DFT results

When cleavage through a sheet of Zr on Mo sites in the (100) plane of Mo (Im-3m) (2.52 Zr per nm² or 1 per 4 primitive cells of the plane, neutral cell, cut between atomic planes 1.58 Å apart) is calculated with RPBE on rescaled r2SCAN geometries (remark: not checked against measurements; may be of another magnetic state), the change in the rigid work of separation per Zr atom (from the pure crystal's) is -1.03 eV, the peak traction (in rigid separation, estimated at r2SCAN's peak opening) is 34.4 GPa and the relative change in the peak traction (from the pure crystal's, estimated at r2SCAN's peak opening) is -7.4 %.